the product complex of the gas-phase silylation Ni(EtCp)2 + SiH4 → Ni(EtCp)(SiH3) + EtCpH (triplet; EtCpH: 1-ethylcyclopentadiene) was studied in ωB97X-D3(BJ), where its H–C distance (bond formed in the reaction) equals 1.10 Å and its Mayer bond order for the hydrogen–carbon bond established in the course of the reaction equals 0.91.

Within r2SCAN on HSE06 geometries, Mg on Ga's site next to N on O's site in beta-Ga2O3 [C2/m] (charge +3, spin 1/2, on the O site with 3 Ga at a mean 1.91 Å and the Ga site with 6 O at a mean 2.00 Å, about C1 symmetry, nucleus: Ga with 4 O at 1.79 to 2.03 Å, 2.76 Å from the atom with the most spin) is found to have a C$_{Q}$(⁶⁹Ga) of 60.1 MHz and a site spin magnetisation (Voronoi-cell integration) of 0.009 electrons.

Ru substituting for Al at the Σ3 (111)[1$\bar{1}$0] symmetric tilt grain boundary in CsCl-type NiAl (7.04 solute atoms/nm²) was studied in PBEsol + Landauer transport (remark: the same calculation in r2SCAN missed its lab check on pure metals' clean boundaries; may not be converged), where its increase in resistance-area product over the clean boundary equals -0.032 fΩ m², its resistance–area product (RA) equals 0.648 fΩ m², its mean electron reflectance equals 41.3 % and its Landauer conductance per unit cross-sectional area equals 0.6372 ×10¹⁵ S/m².

The fluorine-hydrogen pair (F$_{O}$–H$_{i}$) in hafnium silicate [I4$_{1}$/amd, #141] (charge -1, spin 1/2, about C1 symmetry, nucleus: Si with 1 H at 1.47 Å, 3 O at 1.65 to 1.67 Å and 1 F at 1.98 Å, 3.59 Å from the atom with the most spin) was studied in PBEsol on HSE06 geometries (remark: this charge is never the stable one; the isotropic part lacks core polarization), where its A$_{iso}$(²⁹Si) equals -133 MHz and its ²⁹Si dipolar hyperfine coupling T (A∥ = a$_{iso}$ + 2T) equals -2.99 MHz.